Computed values

Compound  System  Theory  Remark  Segregation energy from the same defect in bulk MoSi2 (negative if bound) [eV]
diffusion of the interstitial O along the coincidence interface of tetragonal MoSi2(110) with Ti-terminated TiN(111)  coincidence-site match of 4:9 surface cells, θ = 0.1°, TiN strain 0.9%, 0.6%  RPBE  the same calculation in r2SCAN missed its lab check; an idealized interface  -3.44